Computed values

Q: What does MACE-MPA-0 (machine-learned potential) give for Ta6Nb6PdPt3 (space group R3)?
A: The enthalpy of formation is -0.35 eV atom⁻¹.

Task: estimate the rMS-RPBEl result for ZrIr$_{7}$ (space group Fm-3m) (+2% strain along [110], no Poisson relaxation).
Answer: density of states within about 0.2 eV of the Fermi energy 0.757 states/eV per atom

Task: estimate the LDA result for Ta4Ga3Al (space group Pmm2) (+1.5% uniaxial strain along [001], other dimensions held).
Answer: calculated band gap 0.00 eV

Q: What does r2SCAN give for Ag$_{2}$Bi$_{2}$ZrO$_{4}$Se$_{2}$ (space group I4/mmm)?
A: The directionally averaged hole effective mass (harmonic mean) is 0.599 m_0 and the median of the optical transition energies is 4.454 eV.

Q: What does PBEsol give for Mg$_{2}$In$_{4}$AlZnSn$_{4}$ (space group I222) (-1.5% equibiaxial strain in (010), other strain components zero)?
A: The calculated band gap is 0.00 eV.

Task: estimate the PET-OMAD-S+D3(BJ) (machine-learned potential) result for ordered AlI$_{0.5}$Br$_{0.5}$ (space group C2/m).
Answer: min. optical phonon freq. at Γ (imag. as negative) 23.05 cm^-1

Task: estimate the HSE06+D3 result for SnHfBr$_{6}$ (space group C2/m) (remark: doubtful: two programs disagree under rev-vdW-DF2).
Answer: b-axis lattice constant 11.93 Å

Q: What does PET-OMat-S (machine-learned potential) give for LuScRh$_{2}$Te$_{2}$ (space group P-4m2)?
A: The Voigt–Reuss–Hill shear modulus is 54.69 GPa, the VRH Young's modulus is 140.7 GPa, the elastic modulus C$_{11}$ is 185.6 GPa, the elastic modulus C$_{12}$ is 69.29 GPa, the elastic modulus C$_{13}$ is 76.52 GPa and the elastic modulus C$_{33}$ is 173.5 GPa.